Q: What does PET-MAD-S 1.6 (machine-learned potential) give for c-BP (-2.4% uniaxial strain along [001])?
A: The lowest zone-centre optic mode frequency (negative when imaginary) is 815.6 1/cm.

Q: What does r2SCAN meta-GGA give for La2NaC3O9F (P-6m2, no. 187)?
A: The lowest zone-centre optic mode frequency (negative when imaginary) is 65.18 1/cm, the average high-frequency dielectric constant is 2.978, the isotropically averaged refractive index n(λ → ∞) is 1.726 and the optical anisotropy Δn (ne − no) is -0.183.

Q: What does SevenNet-0 (machine-learned potential) give for ScTiSnN (P-6m2)?
A: The lowest zone-centre optic mode frequency (negative when imaginary) is 52.82 1/cm.

Task: estimate the GGA-PBEsol result for AlMn3V2 (Cmmm, no. 65) (+0.8% uniaxial strain along [100]) (remark: doubtful).
Answer: lowest zone-centre optic mode frequency (negative when imaginary) 178.8 1/cm

Q: What does GGA-PBEsol give for K3H2F (Immm) (at 3 GPa)?
A: The lowest zone-centre optic mode frequency (negative when imaginary) is 108.0 1/cm, the average high-frequency dielectric constant is 2.610 and the isotropically averaged refractive index n(λ → ∞) is 1.615.

Q: What does GGA-PBEsol give for Al2LiY3 (P4/mmm, no. 123) (on the lattice of Sc3LiAl2)?
A: The lowest zone-centre optic mode frequency (negative when imaginary) is 99.23 1/cm.

Q: What does MACE-MPA-0 (machine-learned potential) give for Ta2B (R3m, no. 160) (remark: doubtful: it relaxed to a cell whose proportions differ from the given one's by over 8%)?
A: The lowest zone-centre optic mode frequency (negative when imaginary) is 19.71 1/cm.

Task: estimate the GAM result for SnPb4S4Se (R-3m, no. 166) (+2% biaxial strain in the (0001) plane, other dimensions held).
Answer: lowest zone-centre optic mode frequency (negative when imaginary) -94.19 1/cm